Simulation summary

wurtzite aluminum nitride, Ti interstitial defect (Ti_i), charge +2, 2 unpaired electrons, no free-carrier scattering, 1e20 defects/cm³
functional: r2SCAN + T-matrix and Boltzmann transport
remark: this method missed its lab check on dopants that give free carriers; the defect's scattering is probably a little low; leaves out scattering by the defect's spin or reorientation
mean phonon-defect scattering rate (2 THz): 0.79 ns⁻¹
mean phonon-defect scattering rate (3 THz): 6.1 ns⁻¹
mean phonon-defect scattering rate (4 THz): 62 ns⁻¹
mean phonon-defect scattering rate (6 THz): 86 ns⁻¹
mean phonon-defect scattering rate (8 THz): 170 ns⁻¹
mean phonon-defect scattering rate (12 THz): 220 ns⁻¹

zinc-blende InAs [F-43m], Pb on In's site, charge +1, no free-carrier scattering, 1e20 defects/cm³
functional: HSE06 (partly with r2SCAN force constants) + T-matrix and Boltzmann transport
remark: the same calculation in r2SCAN missed its lab check on dopants that give free carriers; the defect's scattering is probably a little low
mean phonon-defect scattering rate (0.5 THz): 0.042 ns⁻¹
mean phonon-defect scattering rate (1 THz): 1.5 ns⁻¹
mean phonon-defect scattering rate (1.5 THz): 33 ns⁻¹
mean phonon-defect scattering rate (2 THz): 17 ns⁻¹

beta-gallium oxide, K on the Ga site (K_Ga), octahedral Ga site, charge -2, no free-carrier scattering, 1e20 defects/cm³
functional: PBEsol (partly with r2SCAN force constants) + T-matrix and Boltzmann transport
remark: the same calculation in r2SCAN missed its lab check on dopants that give free carriers; the defect's scattering is probably a little low
mean phonon-defect scattering rate (1.5 THz): 5.9 ns⁻¹
mean phonon-defect scattering rate (2 THz): 33 ns⁻¹
mean phonon-defect scattering rate (3 THz): 110 ns⁻¹
mean phonon-defect scattering rate (4 THz): 100 ns⁻¹
mean phonon-defect scattering rate (6 THz): 88 ns⁻¹

3C-silicon carbide [F-43m, cubic], Cl on the C site (Cl_C), charge +2, 1 unpaired electron, no free-carrier scattering, 1e20 defects/cm³
functional: HSE06 (partly with r2SCAN force constants) + T-matrix and Boltzmann transport
remark: the same calculation in r2SCAN missed its lab check on dopants that give free carriers; the defect's scattering is probably a little low; leaves out scattering by the defect's spin or reorientation; from a small supercell, whose images affect the defect strongly
mean phonon-defect scattering rate (2 THz): 0.20 ns⁻¹
mean phonon-defect scattering rate (3 THz): 1.3 ns⁻¹
mean phonon-defect scattering rate (4 THz): 6.8 ns⁻¹
mean phonon-defect scattering rate (6 THz): 230 ns⁻¹
mean phonon-defect scattering rate (8 THz): 150 ns⁻¹
mean phonon-defect scattering rate (12 THz): 97 ns⁻¹

zincite (zinc oxide), C interstitial defect (C_i), charge +1, 1 unpaired electron, no free-carrier scattering, 1e20 defects/cm³
functional: HSE06 (partly with r2SCAN force constants) + T-matrix and Boltzmann transport
remark: the same calculation in r2SCAN missed its lab check on dopants that give free carriers; the defect's scattering is probably a little low; leaves out scattering by the defect's spin or reorientation; from a small supercell, whose images affect the defect strongly; rough, as an atom is too loosely held to be harmonic
mean phonon-defect scattering rate (1.5 THz): 4.1 ns⁻¹
mean phonon-defect scattering rate (2 THz): 32 ns⁻¹
mean phonon-defect scattering rate (3 THz): 77 ns⁻¹
mean phonon-defect scattering rate (4 THz): 71 ns⁻¹

zinc-blende ZnSe [F-43m, cubic], vacancy on Se's site, charge +2, no free-carrier scattering, 1e20 defects/cm³
functional: r2SCAN + T-matrix and Boltzmann transport
remark: this method missed its lab check on dopants that give free carriers; the defect's scattering is probably a little low; a lower structure may have been missed; this charge state may not be the stable one
mean phonon-defect scattering rate (0.5 THz): 0.42 ns⁻¹
mean phonon-defect scattering rate (1 THz): 10 ns⁻¹
mean phonon-defect scattering rate (1.5 THz): 78 ns⁻¹
mean phonon-defect scattering rate (2 THz): 94 ns⁻¹
mean phonon-defect scattering rate (3 THz): 110 ns⁻¹

bixbyite indium oxide [Ia-3, cubic], Ir on the In site (Ir_In), S6-symmetric In site, charge +1, 1 unpaired electron, no free-carrier scattering, 1e20 defects/cm³
functional: r2SCAN + T-matrix and Boltzmann transport
remark: this method missed its lab check on dopants that give free carriers; the defect's scattering is probably a little low; leaves out scattering by the defect's spin or reorientation
mean phonon-defect scattering rate (0.5 THz): 0.018 ns⁻¹
mean phonon-defect scattering rate (1 THz): 0.26 ns⁻¹
mean phonon-defect scattering rate (1.5 THz): 1.3 ns⁻¹
mean phonon-defect scattering rate (2 THz): 4.4 ns⁻¹
mean phonon-defect scattering rate (3 THz): 17 ns⁻¹
mean phonon-defect scattering rate (4 THz): 29 ns⁻¹

baddeleyite (zirconia), As on the O site (As_O), threefold O site, charge +5, As relaxed off the site, like an interstitial beside a vacancy, no free-carrier scattering, 1e20 defects/cm³
functional: r2SCAN + T-matrix and Boltzmann transport
remark: this method missed its lab check on dopants that give free carriers; the defect's scattering is probably a little low; the host's anharmonic force constants fit less well than usual
mean phonon-defect scattering rate (1.5 THz): 24 ns⁻¹
mean phonon-defect scattering rate (2 THz): 180 ns⁻¹
mean phonon-defect scattering rate (3 THz): 190 ns⁻¹
mean phonon-defect scattering rate (4 THz): 230 ns⁻¹
mean phonon-defect scattering rate (6 THz): 290 ns⁻¹
mean phonon-defect scattering rate (8 THz): 290 ns⁻¹

diamond (carbon), substitutional Ir dopant (Ir_C), charge -1, no free-carrier scattering, 1e20 defects/cm³
functional: PBEsol (partly with r2SCAN force constants) + T-matrix and Boltzmann transport
remark: the same calculation in r2SCAN missed its lab check on dopants that give free carriers; from a small supercell, whose images affect the defect strongly; the force constants are rough
mean phonon-defect scattering rate (4 THz): 220 ns⁻¹
mean phonon-defect scattering rate (6 THz): 160 ns⁻¹
mean phonon-defect scattering rate (8 THz): 77 ns⁻¹
mean phonon-defect scattering rate (12 THz): 130 ns⁻¹
mean phonon-defect scattering rate (16 THz): 170 ns⁻¹
mean phonon-defect scattering rate (24 THz): 120 ns⁻¹